Simulation summary

Q: What does detailed balance with unit sticking on optB88-vdW//rev-vdW-DF2 give for AlCpCl2 adsorbed on Al-terminated θ-CuAl2(001) (remark: the same calculation in rev-vdW-DF2 missed its lab check on binding energies)?
A: The log10 of the desorption rate constant in s⁻¹ at 200 °C is -2.8, the log10 of the desorption rate constant in s⁻¹ at 300 °C is 0.5 and the log10 of the desorption rate constant in s⁻¹ at 400 °C is 2.9.

Task: estimate the detailed balance with unit sticking on rev-vdW-DF2 result for cyclopentadiene adsorbed on Ni/Si-terminated NiSi(111) (remark: this method missed its lab check on binding energies).
Answer: log10 of the desorption rate constant in s⁻¹ at 200 °C -1.5, log10 of the desorption rate constant in s⁻¹ at 300 °C 2.1 and log10 of the desorption rate constant in s⁻¹ at 400 °C 4.6

Q: What does detailed balance with unit sticking on r²SCAN+rVV10//rev-vdW-DF2 give for HI adsorbed on Si-terminated tetragonal WSi2(112) (remark: the same calculation in rev-vdW-DF2 missed its lab check on binding energies; some starts fell apart, so it may be short-lived)?
A: The log10 of the desorption rate constant in s⁻¹ at 200 °C is 11.3, the log10 of the desorption rate constant in s⁻¹ at 300 °C is 11.8 and the log10 of the desorption rate constant in s⁻¹ at 400 °C is 12.2.

Task: estimate the detailed balance with unit sticking on r²SCAN+rVV10//rev-vdW-DF2 result for AlF adsorbed on the Rh(111) surface (remark: the same calculation in rev-vdW-DF2 missed its lab check on binding energies; the slab's lower magnetic state isn't used).
Answer: log10 of the desorption rate constant in s⁻¹ at 200 °C -22.9, log10 of the desorption rate constant in s⁻¹ at 300 °C -16.2 and log10 of the desorption rate constant in s⁻¹ at 400 °C -11.5

Task: estimate the detailed balance with unit sticking on rev-vdW-DF2 result for the Al(CH3CH(CH2)CH3)2I surface species on the Al-terminated (110) facet of Al3Ti (remark: this method missed its lab check on binding energies; some starts fell apart, so it may be short-lived).
Answer: log10 of the desorption rate constant in s⁻¹ at 200 °C 3.8, log10 of the desorption rate constant in s⁻¹ at 300 °C 6.4 and log10 of the desorption rate constant in s⁻¹ at 400 °C 8.2

Q: What does detailed balance with unit sticking on RPBE//rev-vdW-DF2 give for I* on Si-terminated NiSi2(111) (* = surface-bound atom) (remark: the same calculation in rev-vdW-DF2 missed its lab check on binding energies)?
A: The log10 of the desorption rate constant in s⁻¹ at 200 °C is -7.6, the log10 of the desorption rate constant in s⁻¹ at 300 °C is -3.9 and the log10 of the desorption rate constant in s⁻¹ at 400 °C is -1.3.

Q: What does detailed balance with unit sticking on optB88-vdW//rev-vdW-DF2 give for SiO adsorbed on the Ir(211) surface (remark: the same calculation in rev-vdW-DF2 missed its lab check on binding energies)?
A: The log10 of the desorption rate constant in s⁻¹ at 200 °C is -22.7, the log10 of the desorption rate constant in s⁻¹ at 300 °C is -15.8 and the log10 of the desorption rate constant in s⁻¹ at 400 °C is -11.0.

Q: What does detailed balance with unit sticking on r²SCAN+rVV10//rev-vdW-DF2 give for AlCl adsorbed on the Cu(111) surface (remark: the same calculation in rev-vdW-DF2 missed its lab check on binding energies)?
A: The log10 of the desorption rate constant in s⁻¹ at 200 °C is -11.8, the log10 of the desorption rate constant in s⁻¹ at 300 °C is -7.1 and the log10 of the desorption rate constant in s⁻¹ at 400 °C is -3.8.

Q: What does detailed balance with unit sticking on rev-vdW-DF2 give for HCHO adsorbed on Mo(110) (remark: this method missed its lab check on binding energies)?
A: The log10 of the desorption rate constant in s⁻¹ at 200 °C is -7.7, the log10 of the desorption rate constant in s⁻¹ at 300 °C is -3.4 and the log10 of the desorption rate constant in s⁻¹ at 400 °C is -0.4.

Task: estimate the detailed balance with unit sticking on r²SCAN+rVV10//rev-vdW-DF2 result for adsorbed Si3H8 on Si-terminated Mo3Si(110) (remark: the same calculation in rev-vdW-DF2 missed its lab check on binding energies).
Answer: log10 of the desorption rate constant in s⁻¹ at 200 °C -4.7, log10 of the desorption rate constant in s⁻¹ at 300 °C -0.6 and log10 of the desorption rate constant in s⁻¹ at 400 °C 2.3

Task: estimate the detailed balance with unit sticking on RPBE//rev-vdW-DF2 result for adsorbed AlH2(CH3) on the Al-terminated γ-TiAl(110) surface (remark: the same calculation in rev-vdW-DF2 missed its lab check on binding energies).
Answer: log10 of the desorption rate constant in s⁻¹ at 200 °C 1.9, log10 of the desorption rate constant in s⁻¹ at 300 °C 4.5 and log10 of the desorption rate constant in s⁻¹ at 400 °C 6.3

Task: estimate the detailed balance with unit sticking on r²SCAN+rVV10//rev-vdW-DF2 result for AlClI2 adsorbed on the Al/Rh termination of RhAl(110) (remark: the same calculation in rev-vdW-DF2 missed its lab check on binding energies; a pose with a barely broken bond is lower; some starts fell apart, so it may be short-lived).
Answer: log10 of the desorption rate constant in s⁻¹ at 200 °C -11.5, log10 of the desorption rate constant in s⁻¹ at 300 °C -6.6 and log10 of the desorption rate constant in s⁻¹ at 400 °C -3.2

Task: estimate the detailed balance with unit sticking on r²SCAN+rVV10//rev-vdW-DF2 result for SiClI3 adsorbed on Ni-terminated δ-Ni2Si(100) (axes b < a < c) (remark: the same calculation in rev-vdW-DF2 missed its lab check on binding energies; some starts fell apart, so it may be short-lived).
Answer: log10 of the desorption rate constant in s⁻¹ at 200 °C -3.8, log10 of the desorption rate constant in s⁻¹ at 300 °C -0.2 and log10 of the desorption rate constant in s⁻¹ at 400 °C 2.3

Task: estimate the detailed balance with unit sticking on rev-vdW-DF2 result for Hdmpd adsorbed on Ru(10-15) (Hdmpd: 2,4-dimethyl-1,3-pentadiene) (remark: this method missed its lab check on binding energies).
Answer: log10 of the desorption rate constant in s⁻¹ at 200 °C -15.3, log10 of the desorption rate constant in s⁻¹ at 300 °C -9.4 and log10 of the desorption rate constant in s⁻¹ at 400 °C -5.2

Q: What does detailed balance with unit sticking on rev-vdW-DF2 give for adsorbed CO2 on Si-terminated CoSi2(111) (remark: this method missed its lab check on binding energies)?
A: The log10 of the desorption rate constant in s⁻¹ at 200 °C is 9.8, the log10 of the desorption rate constant in s⁻¹ at 300 °C is 11.0 and the log10 of the desorption rate constant in s⁻¹ at 400 °C is 11.9.

Task: estimate the detailed balance with unit sticking on optB88-vdW//rev-vdW-DF2 result for (CH3)2NNH2* on the Mo/N-terminated β-Mo2N(001) surface (remark: the same calculation in rev-vdW-DF2 missed its lab check on binding energies).
Answer: log10 of the desorption rate constant in s⁻¹ at 200 °C -1.2, log10 of the desorption rate constant in s⁻¹ at 300 °C 2.1 and log10 of the desorption rate constant in s⁻¹ at 400 °C 4.4

Q: What does detailed balance with unit sticking on rev-vdW-DF2 give for adsorbed Al(C2H5)I2 on Al-terminated Al3Ta(110) (remark: this method missed its lab check on binding energies)?
A: The log10 of the desorption rate constant in s⁻¹ at 200 °C is -5.1, the log10 of the desorption rate constant in s⁻¹ at 300 °C is -1.1 and the log10 of the desorption rate constant in s⁻¹ at 400 °C is 1.7.

Q: What does detailed balance with unit sticking on rev-vdW-DF2 give for SiCl3OCH(CH3)2 on Si-terminated C54-TiSi2(111) (remark: this method missed its lab check on binding energies)?
A: The log10 of the desorption rate constant in s⁻¹ at 200 °C is 11.8, the log10 of the desorption rate constant in s⁻¹ at 300 °C is 12.7 and the log10 of the desorption rate constant in s⁻¹ at 400 °C is 13.3.

Q: What does detailed balance with unit sticking on rev-vdW-DF2 give for Al(CH3)2Cp adsorbed on Al/Sc-terminated Al3Sc(111) (remark: this method missed its lab check on binding energies)?
A: The log10 of the desorption rate constant in s⁻¹ at 200 °C is 4.2, the log10 of the desorption rate constant in s⁻¹ at 300 °C is 6.6 and the log10 of the desorption rate constant in s⁻¹ at 400 °C is 8.3.

Q: What does detailed balance with unit sticking on rev-vdW-DF2 give for Hacac adsorbed on Al-terminated RuAl(100) (Hacac: acetylacetone (enol)) (remark: this method missed its lab check on binding energies; some starts fell apart, so it may be short-lived)?
A: The log10 of the desorption rate constant in s⁻¹ at 200 °C is -7.7, the log10 of the desorption rate constant in s⁻¹ at 300 °C is -3.0 and the log10 of the desorption rate constant in s⁻¹ at 400 °C is 0.3.

Task: estimate the detailed balance with unit sticking on r²SCAN+rVV10//rev-vdW-DF2 result for CH3 on Si-terminated TiSi(210) (b < c < a setting) (remark: the same calculation in rev-vdW-DF2 missed its lab check on binding energies).
Answer: log10 of the desorption rate constant in s⁻¹ at 200 °C -2.5, log10 of the desorption rate constant in s⁻¹ at 300 °C 0.9 and log10 of the desorption rate constant in s⁻¹ at 400 °C 3.2

Task: estimate the detailed balance with unit sticking on optB88-vdW//rev-vdW-DF2 result for SiH3N(CH3)2 adsorbed on Si-terminated MnP-type RhSi(011) (axes b < a < c) (remark: the same calculation in rev-vdW-DF2 missed its lab check on binding energies; some starts fell apart, so it may be short-lived).
Answer: log10 of the desorption rate constant in s⁻¹ at 200 °C 1.1, log10 of the desorption rate constant in s⁻¹ at 300 °C 4.1 and log10 of the desorption rate constant in s⁻¹ at 400 °C 6.2

Task: estimate the detailed balance with unit sticking on optB88-vdW//rev-vdW-DF2 result for CH2C(OH)CHCO adsorbed on the Pt(111) surface (remark: the same calculation in rev-vdW-DF2 missed its lab check on binding energies).
Answer: log10 of the desorption rate constant in s⁻¹ at 200 °C -9.9, log10 of the desorption rate constant in s⁻¹ at 300 °C -4.8 and log10 of the desorption rate constant in s⁻¹ at 400 °C -1.2

Q: What does detailed balance with unit sticking on RPBE//rev-vdW-DF2 give for AlCpI2 adsorbed on Al/Ir-terminated IrAl(110) (remark: the same calculation in rev-vdW-DF2 missed its lab check on binding energies; some starts fell apart, so it may be short-lived)?
A: The log10 of the desorption rate constant in s⁻¹ at 200 °C is 2.4, the log10 of the desorption rate constant in s⁻¹ at 300 °C is 5.4 and the log10 of the desorption rate constant in s⁻¹ at 400 °C is 7.5.

Task: estimate the detailed balance with unit sticking on RPBE//rev-vdW-DF2 result for HCN adsorbed on Al/Ni-terminated NiAl(110) (remark: the same calculation in rev-vdW-DF2 missed its lab check on binding energies).
Answer: log10 of the desorption rate constant in s⁻¹ at 200 °C 12.9, log10 of the desorption rate constant in s⁻¹ at 300 °C 13.5 and log10 of the desorption rate constant in s⁻¹ at 400 °C 14.0

Task: estimate the detailed balance with unit sticking on r²SCAN+rVV10//rev-vdW-DF2 result for HN(CH3)2 adsorbed on the W(110) surface (remark: the same calculation in rev-vdW-DF2 missed its lab check on binding energies).
Answer: log10 of the desorption rate constant in s⁻¹ at 200 °C 1.2, log10 of the desorption rate constant in s⁻¹ at 300 °C 3.9 and log10 of the desorption rate constant in s⁻¹ at 400 °C 5.8

Task: estimate the detailed balance with unit sticking on r²SCAN+rVV10//rev-vdW-DF2 result for a SiI3N(CH3)2 surface species on tetragonal MoSi2(110) with Mo and Si in the outermost layer (remark: the same calculation in rev-vdW-DF2 missed its lab check on binding energies).
Answer: log10 of the desorption rate constant in s⁻¹ at 200 °C -10.4, log10 of the desorption rate constant in s⁻¹ at 300 °C -5.5 and log10 of the desorption rate constant in s⁻¹ at 400 °C -2.0

Task: estimate the detailed balance with unit sticking on optB88-vdW//rev-vdW-DF2 result for cyclo[CH2CH2CH2CH2CHCH] adsorbate on the Ru/Si-terminated (110) facet of RuSi (CsCl type) (remark: the same calculation in rev-vdW-DF2 missed its lab check on binding energies).
Answer: log10 of the desorption rate constant in s⁻¹ at 200 °C 8.0, log10 of the desorption rate constant in s⁻¹ at 300 °C 9.5 and log10 of the desorption rate constant in s⁻¹ at 400 °C 10.6

Q: What does detailed balance with unit sticking on r²SCAN+rVV10//rev-vdW-DF2 give for N2 adsorbed on the Al/Co termination of CoAl(110) (remark: the same calculation in rev-vdW-DF2 missed its lab check on binding energies; the slab's lower magnetic state isn't used)?
A: The log10 of the desorption rate constant in s⁻¹ at 200 °C is 4.9, the log10 of the desorption rate constant in s⁻¹ at 300 °C is 6.7 and the log10 of the desorption rate constant in s⁻¹ at 400 °C is 8.0.

Task: estimate the detailed balance with unit sticking on rev-vdW-DF2 result for Pt(CH3)3Cp adsorbed on Si-terminated PtSi(011) (axes b < a < c) (remark: this method missed its lab check on binding energies).
Answer: log10 of the desorption rate constant in s⁻¹ at 200 °C 9.7, log10 of the desorption rate constant in s⁻¹ at 300 °C 11.0 and log10 of the desorption rate constant in s⁻¹ at 400 °C 11.9

Q: What does detailed balance with unit sticking on RPBE//rev-vdW-DF2 give for CpH adsorbed on Si-terminated IrSi(011) (axes b < a < c) (remark: the same calculation in rev-vdW-DF2 missed its lab check on binding energies)?
A: The log10 of the desorption rate constant in s⁻¹ at 200 °C is 12.1, the log10 of the desorption rate constant in s⁻¹ at 300 °C is 13.2 and the log10 of the desorption rate constant in s⁻¹ at 400 °C is 14.0.